* Cd2SnSe4 (space group I-42m): LDA calculated largest gap near E_F 0.916 eV, calculated gap between the highest occupied and lowest unoccupied levels 0.916 eV